Computed values

- RbBaAsI6 in P312, No. 149: r2SCAN+rVV10 4p-projected electron count per Rb site in the occupied bands 6.0, barycentre of the filled part of the Rb 4p band referenced to the valence band edge E_v -9.85 eV, 5p-projected electron count per Ba site in the occupied bands 6.0, barycentre of the filled part of the Ba 5p band referenced to the valence band edge E_v -11.97 eV, 4s-projected electron count per As site in the occupied bands 2.0, barycentre of the filled part of the As 4s band referenced to the valence band edge E_v -9.73 eV
- UZrS4 (uranium zirconium sulfide) in C2/m, No. 12: r2SCAN+rVV10 computed band gap in the presence of spin-orbit coupling 0.00 eV
- SrOsO3 (strontium osmium oxide) in C2/m, No. 12: r²SCAN antiferromagnetic-to-paramagnetic transition temperature 52 K, MFA critical temperature T_c 436 K, T_CW -370 K
- Mn2P in Pnma: r²SCAN net spin moment 1.7 μ_B/atom
- Ba6PdPtIn in P312: r²SCAN absolute value of the nuclear quadrupole coupling constant of palladium 13.1 MHz, position of the highest-frequency peak in the palladium NQR spectrum 3.92 MHz, zz component of the In electric-field-gradient tensor in its principal axis system 4.63 ×10²¹ V/m², EFG asymmetry (In) 0.00, absolute value of the nuclear quadrupole coupling constant of indium 86.5 MHz, position of the highest-frequency peak in the indium NQR spectrum 14.4 MHz
- La2NiGa3 intermetallic in Fmmm, No. 69: r²SCAN La 5d partial density of states at the Fermi level per eV per La atom 1.09, La 4f partial density of states at the Fermi level per eV per La atom 0.11, Ni 3d partial density of states at the Fermi level per eV per Ni atom 0.84, Ga 4s partial density of states at the Fermi level per eV per Ga atom 0.023, Ga 4p partial density of states at the Fermi level per eV per Ga atom 0.73
- Sr2Pd6BAs in R-3m, No. 166: r²SCAN Re(ε) at 633 nm 0.51, imaginary part of the dielectric function at 633 nm 17
- Sn2P2Se6 in P21/c, No. 14: r2SCAN+rVV10 hole mass along an axis tilted 20° from [101] 0.53 m₀, m*_h,b 0.68 m₀, hole mass along an axis tilted 15° from [10−1] 2.8 m₀
- K3PuCl6 (potassium plutonium chloride) in R-3, No. 148: r2SCAN+U net spin moment 0.5 μ_B/atom
- KHg2F8 (potassium mercury fluoride) in P-1, No. 2: r²SCAN N(E_F) with SOC 0.36 per eV per atom
- SrCuZn2Ga intermetallic in Imm2, No. 44: r²SCAN N(E_F) 0.48 per eV per atom
- K5AlGe8 (potassium aluminum germanide) in R-3m, No. 166: r²SCAN r2SCAN band gap without spin-orbit coupling 1.43 eV
- ZnNi2IrO6 in R3: r2SCAN+U average atomic basin volume of zinc from Bader analysis 8.9 Å³, average atomic basin volume of nickel from Bader analysis 8.5 Å³, average atomic basin volume of iridium from Bader analysis 10.8 Å³, average atomic basin volume of oxygen from Bader analysis 10.9 Å³
- Ce3Pd3Bi4 intermetallic in I-43d, No. 220: r2SCAN+rVV10 6s-projected electron count per Bi site in the occupied bands 1.7, normalized first moment of the occupied Bi 6s projected density of states about E_F -10.82 eV, 6p-projected electron count per Bi site in the occupied bands 3.4, normalized first moment of the occupied Bi 6p projected density of states about E_F -2.36 eV
- Y3Pd2Ga4 intermetallic in C2/m, No. 12: r²SCAN cell volume per atom 20 Å³ per atom
- C6H2N2S2 in P-1, No. 2: r2SCAN+rVV10 single-crystal elastic constant C44 5.8 GPa, single-crystal elastic constant C55 13.2 GPa, single-crystal elastic constant C66 10.5 GPa, single-crystal elastic constant C14 -1.7 GPa, single-crystal elastic constant C15 7.9 GPa, single-crystal elastic constant C16 -1.6 GPa
- YAgSe2 (yttrium silver selenide) in R-3m, No. 166: r2SCAN+rVV10 electron effective mass m* 0.33 m₀
- CeNiAl in P-62m: r²SCAN imaginary part of the interband dielectric function at 3 eV 18, imaginary part of the interband dielectric function at 5 eV 7.3
- LaCu3Co4O12 (lanthanum copper cobalt oxide) in Im-3, No. 204: r2SCAN+U compression modulus 240 GPa
- FeRh6Ga intermetallic in C2/m, No. 12: r2SCAN with spin–orbit coupling magnetocrystalline anisotropy energy per unit volume 0.41 MJ/m³, magnetic anisotropy energy (MAE) 0.28 meV per magnetic atom
- ErTaO4 in C2/c: r²SCAN minimum tantalum–oxygen bond distance d_min 1.86 Å, minimum erbium–oxygen bond distance d_min 2.27 Å
- HgC12N6H8Cl2 in P-1: HSE06 computed E_g^dir 2.56 eV, computed band gap in the presence of spin-orbit coupling 2.53 eV, computed direct band gap with SOC 2.53 eV
- CaAgNiF6 (calcium silver nickel fluoride) in C2/c, No. 15: r2SCAN+U shifted to the HSE06 gap long-wavelength index of refraction 1.77, optical permittivity ε_opt 3.13, index of refraction at 589 nm 2.22, optical anisotropy Δn in the long-wavelength limit 0.152, birefringence at 589 nm 0.124, energy at which direct absorption first reaches 1 per micrometre 1.99 eV
- WMoCr4 intermetallic in F-43m, No. 216: r²SCAN intraband plasma frequency 3.47 eV, root-mean-square Fermi velocity 2.18 ×10⁵ m/s, interconnect figure of merit ρλ 10.0 ×10⁻¹⁶ Ω m²